Calculated properties

4H-SiC (P63mc), Ni on C's site, 4H polytype, quasi-cubic (k) C site, charge +2, Ni relaxed off the site, like an interstitial beside a vacancy, no free-carrier scattering, 1e20 defects/cm³; PBEsol (partly with r²SCAN force constants) + T-matrix and Boltzmann transport (remark: the same calculation in r2SCAN missed its lab check on dopants that give free carriers; from a small supercell, whose images affect the defect strongly); mean phonon-defect scattering rate from the mass change alone (2 THz): 0.26 ns⁻¹; mean phonon-defect scattering rate from the mass change alone (3 THz): 1.6 ns⁻¹; mean phonon-defect scattering rate from the mass change alone (4 THz): 6.9 ns⁻¹; mean phonon-defect scattering rate from the mass change alone (6 THz): 100 ns⁻¹; mean phonon-defect scattering rate from the mass change alone (8 THz): 93 ns⁻¹; mean phonon-defect scattering rate from the mass change alone (12 THz): 50 ns⁻¹